DFT results

HfTiFe₃Sb₂ (space group Cm), Cm ordered phase
functional: DFT-HSE06
E_form: 0.0 eV per atom

Zr2TiTaS8 (space group P-3m1)
functional: r2SCAN+rVV10
E_form: -1.6 eV per atom

Nb₂PbC (space group P6₃/mmc)
functional: PET-OMAD-S (machine-learned potential)
E_form: -0.4 eV per atom

Cd₃Mg₃SSe₅ (space group Cm)
functional: DFT-r2SCAN
E_form: -1.1 eV per atom

CuCd₂InS₄ (space group Cm)
functional: N12
E_form: -0.5 eV per atom

LaFe (space group Cmcm)
functional: DFT-PBEsol
remark: doubtful: it relaxed to a cell whose proportions differ from the given one's by over 8%
E_form: 0.1 eV per atom

Cu₄AgSn (space group C2/m)
functional: DFT-PBEsol
E_form: 0.0 eV per atom

Mg₃HgZn₄Se₈ (space group P3m1)
functional: DFT-HSE06
E_form: -1.0 eV per atom